Computed values

## AgAuTe [I4122]
r²SCAN+rVV10 results
crystal density: 9.83 g/cm3
energy relative to competing phases: 56 meV per atom
cohesive energy: 3.19 eV atom⁻¹

## Li2MgAs2 [P4/mbm]
r²SCAN+rVV10 results
crystal density: 3.32 g/cm3
energy relative to competing phases: 177 meV per atom
cohesive energy: 2.82 eV atom⁻¹
D(EF): 0.14 per eV per atom

## CrIr2O7 [P-1]
r²SCAN+rVV10 results
net magnetic moment μ: 0.05 μ_B/atom

## B2C2Mg [Pbcn]
derived from diffusion Monte Carlo on cohesion (with LDA's fixed nodes) and from the RPA on formation and cohesion (on r²SCAN's orbitals) results
cohesive-energy deficit in the random-phase approximation (RPA): 0.38 eV atom⁻¹